DFT results

ClFO$_2$ in Cc, no. 9 | HSE06+D3 | calculated bandgap 5.8 eV
Au2SnSb in Pmc21 | DFT (LDA) | calculated bandgap 0.0 eV